Calculated properties

Mo1 N3 Ta2 (P6̄, #174) by PET-OMat-S (machine-learned potential) (remark: without LO-TO splitting) -> ω_max(Γ) 658 cm⁻¹